compound  symmetry  system  functional  result
Co3In2O8  C2/m  -  r2SCAN+rVV10  density of states within about 0.4 eV of the Fermi level 0.434 states/eV per atom; spin polarisation near the Fermi level -51.69 %; largest spin moment on one atom 0.328 μB
ordered Hf2.5Ti2.5Ge3  Amm2, #38  -  GGA-PBEsol  density of states within about 0.4 eV of the Fermi level 0.600 states/eV per atom
CrNi5Cu2  I4/mmm  Co substituting for Cr, 1 in 4  r²SCAN  density of states within about 0.4 eV of the Fermi level 0.923 states/eV per atom; spin polarisation near the Fermi level -20.73 %; net spin moment of the cell 19.6 μB; largest spin moment on one atom 2.472 μB
intermetallic Mg2Ga  P31m, #157  -  MS-PBEl  density of states within about 0.4 eV of the Fermi level 0.337 states/eV per atom
SrNiSi2  R-3m  -  r²SCAN  density of states within about 0.4 eV of the Fermi level 0.334 states/eV per atom
calcium zinc antimonide (CaZn2Sb2)  Amm2, #38  Si(Sb) defect (8-fold site), on 1 of 12 sublattice sites  r2SCAN+SOC  density of states within about 0.4 eV of the Fermi level 0.191 states/eV per atom
barium copper gallium germanide (Ba2CuGa3Ge4)  P-4m2, #115  -  GGA-PBEsol  density of states within about 0.4 eV of the Fermi level 0.316 states/eV per atom
D019 Ni3In  -  W(Ni) defect, on 1 of 18 sublattice sites  HSE  density of states within about 0.4 eV of the Fermi level 0.286 states/eV per atom; spin polarisation near the Fermi level -2.88 %; net spin moment of the cell 11.88 μB; largest spin moment on one atom 1.035 μB